Computed values

According to r2SCAN+rVV10, a single Mo adatom on graphene under 1.5% of biaxial tension (remark: functionals disagree on its spin) has a closest C separation at the energetically most favourable adsorption site of 2.45 Å, a perpendicular height over the clean surface's highest atom, in the most favorable site of 2.50 Å, a Bader charge in the ground-state adsorption site of 0.31 e and an absolute value of the Hirshfeld-projected spin moment on the adatom, most stable site of 5.27 Bohr magnetons.